Formula; System; Theory; Remark; Result
the gas-phase dissociative ionization e⁻ + TiCpCl3 → TiCpCl2 + Cl⁺ + 2 e⁻; -; PBE0-D3(BJ)//ωB97X-D3(BJ); not checked against measurements; thermochemical threshold at 0 K 16.52 eV
P21/c monoclinic phase of Hf₀.₅Zr₀.₅O₂ with Ba dopants at 3.12% of cation sites and charge-neutralizing O vacancies at 1.56% of sites; epitaxially strained to the (111) plane of the polar phase at +2% biaxial strain, in its own lowest-energy orientation, single Zr₁₆Hf₁₅BaO₆₃ SQS; r²SCAN; not checked against measurements; "smallest pseudocubic lattice constant 4.981 angstrom; pseudocubic lattice parameter bpc, with apc ≤ bpc ≤ cpc 5.160 angstrom; long-axis lattice parameter of the pseudocubic cell 5.341 angstrom"
La doping on the Hf site in an amorphous HfO₂ capacitor stack with Ru(0001) electrodes on both sides; N = 10.5×10¹³ cm⁻², a-HfO₂ site coordinated to 7 O, 9.4 Å from the electrode's outermost plane at interface 2; r²SCAN; "one site in one model; includes a wider rearrangement of the stack; not checked against measurements"; formation energy for an electron chemical potential equal to the electrode Fermi level, using double-hcp La and hcp Hf as elemental references -0.85 eV
α-cristobalite SiO2(101) with 4.9 single silanols per nm²; "reaction O-SiH2(NHtBu)* + H → O-SiH2* + tBuNH2 (ligand's removal by a hydrogen atom; following O-H* + SiH2(NHtBu)2 → O-SiH2(NHtBu)* + tBuNH2; the grafted Si is bonded to one O of the surface), 1.63 nm² cell"; rev-vdW-DF2//r2SCAN+rVV10; not checked against measurements; "reactant adsorption energy (negative if bound) -0.07 eV; E_rxn (separated products vs. separated reactants) 0.36 eV; reaction energy from separated reactants to separated products, best site found 0.28 eV"